| Compound | Symmetry | Method | Calculated band gap [eV] |
|---|---|---|---|
| WAlO4 | #12 | HSE06 | 2.34 |